Calculated properties

At the r2SCAN+rVV10 level, a-Si-C (27 at.% C, balance Si, mass density 2.199 g cm⁻³) (remark: a learned potential made the glass) shows a harmonic phonon specific heat at 500 K of 0.916 J/(g K) and a harmonic phonon specific heat at 600 K of 0.953 J/(g K).
At the r2SCAN+rVV10 level, a-Sb-Se (40 at.% Se, balance Sb) (remark: a learned potential made the glass) shows a harmonic phonon specific heat at 500 K of 0.236 J/(g K) and a harmonic phonon specific heat at 600 K of 0.237 J/(g K).